Calculated properties

| crystal | case | functional | remark | result |
|---|---|---|---|---|
| gaseous Ge(SH)2 | name: bis(sulfanyl)germanium | G0W0@ωB97X-D3(BJ)//ωB97X-D3(BJ) | not checked against measurements | binding energy of occupied level 8 (counted from the highest, with levels of like energy grouped) 22.2 eV; binding energy of occupied level 9 (counted from the highest, with levels of like energy grouped) 23.3 eV |
| gaseous SnH3(OiPr) | name: trihydrido(isopropoxo)tin | G0W0@ωB97X-D3(BJ)//ωB97X-D3(BJ) | not checked against measurements | binding energy of occupied level 8 (counted from the highest, with levels of like energy grouped) 14.7 eV; binding energy of occupied level 9 (counted from the highest, with levels of like energy grouped) 15.3 eV; binding energy of occupied level 10 (counted from the highest, with levels of like energy grouped) 15.8 eV; binding energy of occupied level 11 (counted from the highest, with levels of like energy grouped) 17.5 eV; binding energy of occupied level 12 (counted from the highest, with levels of like energy grouped) 19.2 eV; binding energy of occupied level 13 (counted from the highest, with levels of like energy grouped) 22.4 eV |
| gaseous InCl2(hfac) | name: dichloro(hexafluoroacetylacetonato)indium | G0W0@ωB97X-D3(BJ)//ωB97X-D3(BJ) | not checked against measurements | binding energy of occupied level 8 (counted from the highest, with levels of like energy grouped) 14.4 eV; binding energy of occupied level 9 (counted from the highest, with levels of like energy grouped) 15.0 eV; binding energy of occupied level 10 (counted from the highest, with levels of like energy grouped) 15.7 eV; binding energy of occupied level 11 (counted from the highest, with levels of like energy grouped) 16.0 eV; binding energy of occupied level 12 (counted from the highest, with levels of like energy grouped) 16.6 eV; binding energy of occupied level 13 (counted from the highest, with levels of like energy grouped) 16.7 eV |
| gaseous AlF2Br | name: bromodifluoroaluminium | G0W0@ωB97X-D3(BJ)//ωB97X-D3(BJ) | not checked against measurements | binding energy of occupied level 8 (counted from the highest, with levels of like energy grouped) 36.9 eV |
| gaseous SbH2(NMe2) | name: (dimethylamido)dihydridoantimony | G0W0@ωB97X-D3(BJ)//ωB97X-D3(BJ) | not checked against measurements | binding energy of occupied level 8 (counted from the highest, with levels of like energy grouped) 15.5 eV; binding energy of occupied level 9 (counted from the highest, with levels of like energy grouped) 18.2 eV; binding energy of occupied level 10 (counted from the highest, with levels of like energy grouped) 20.4 eV; binding energy of occupied level 11 (counted from the highest, with levels of like energy grouped) 22.9 eV; binding energy of occupied level 12 (counted from the highest, with levels of like energy grouped) 27.5 eV |
| gaseous SnCl2(OMe2) | name: dichloro(dimethyl ether)tin | G0W0@ωB97X-D3(BJ)//ωB97X-D3(BJ) | not checked against measurements | binding energy of occupied level 8 (counted from the highest, with levels of like energy grouped) 13.6 eV; binding energy of occupied level 9 (counted from the highest, with levels of like energy grouped) 14.7 eV; binding energy of occupied level 10 (counted from the highest, with levels of like energy grouped) 15.2 eV; binding energy of occupied level 11 (counted from the highest, with levels of like energy grouped) 15.3 eV; binding energy of occupied level 12 (counted from the highest, with levels of like energy grouped) 17.4 eV; binding energy of occupied level 13 (counted from the highest, with levels of like energy grouped) 17.5 eV |
| gaseous AlH2(OMe) | name: dihydrido(methoxo)aluminium | G0W0@ωB97X-D3(BJ)//ωB97X-D3(BJ) | not checked against measurements | binding energy of occupied level 8 (counted from the highest, with levels of like energy grouped) 22.4 eV; binding energy of occupied level 9 (counted from the highest, with levels of like energy grouped) 30.6 eV |
| gaseous In(OMe) | name: methoxoindium | G0W0@ωB97X-D3(BJ)//ωB97X-D3(BJ) | not checked against measurements | binding energy of occupied level 8 (counted from the highest, with levels of like energy grouped) 24.3 eV; binding energy of occupied level 9 (counted from the highest, with levels of like energy grouped) 29.2 eV |
| gaseous MgPhCl | name: chloro(phenyl)magnesium | G0W0@ωB97X-D3(BJ)//ωB97X-D3(BJ) | not checked against measurements | binding energy of occupied level 8 (counted from the highest, with levels of like energy grouped) 14.4 eV; binding energy of occupied level 9 (counted from the highest, with levels of like energy grouped) 14.8 eV; binding energy of occupied level 10 (counted from the highest, with levels of like energy grouped) 15.4 eV; binding energy of occupied level 11 (counted from the highest, with levels of like energy grouped) 17.1 eV; binding energy of occupied level 12 (counted from the highest, with levels of like energy grouped) 19.3 eV; binding energy of occupied level 13 (counted from the highest, with levels of like energy grouped) 23.3 eV |
| gaseous ZnEt(NCO) | name: ethyl(isocyanato)zinc | G0W0@ωB97X-D3(BJ)//ωB97X-D3(BJ) | not checked against measurements | binding energy of occupied level 8 (counted from the highest, with levels of like energy grouped) 15.2 eV; binding energy of occupied level 9 (counted from the highest, with levels of like energy grouped) 15.5 eV; binding energy of occupied level 10 (counted from the highest, with levels of like energy grouped) 16.7 eV; binding energy of occupied level 11 (counted from the highest, with levels of like energy grouped) 17.7 eV; binding energy of occupied level 12 (counted from the highest, with levels of like energy grouped) 18.6 eV; binding energy of occupied level 13 (counted from the highest, with levels of like energy grouped) 20.6 eV |
| gaseous Te(iPr)Cl | name: chloro(isopropyl)tellurium | G0W0@ωB97X-D3(BJ)//ωB97X-D3(BJ) | not checked against measurements | binding energy of occupied level 8 (counted from the highest, with levels of like energy grouped) 15.4 eV; binding energy of occupied level 9 (counted from the highest, with levels of like energy grouped) 16.1 eV; binding energy of occupied level 10 (counted from the highest, with levels of like energy grouped) 18.6 eV; binding energy of occupied level 11 (counted from the highest, with levels of like energy grouped) 20.3 eV; binding energy of occupied level 12 (counted from the highest, with levels of like energy grouped) 22.9 eV; binding energy of occupied level 13 (counted from the highest, with levels of like energy grouped) 25.0 eV |
| gaseous AlFCl2 | name: dichlorofluoroaluminium | G0W0@ωB97X-D3(BJ)//ωB97X-D3(BJ) | not checked against measurements | binding energy of occupied level 8 (counted from the highest, with levels of like energy grouped) 25.7 eV; binding energy of occupied level 9 (counted from the highest, with levels of like energy grouped) 36.9 eV |
| gaseous InMe2F | name: fluorodimethylindium | G0W0@ωB97X-D3(BJ)//ωB97X-D3(BJ) | not checked against measurements | binding energy of occupied level 8 (counted from the highest, with levels of like energy grouped) 22.2 eV; binding energy of occupied level 9 (counted from the highest, with levels of like energy grouped) 24.7 eV; binding energy of occupied level 10 (counted from the highest, with levels of like energy grouped) 33.5 eV |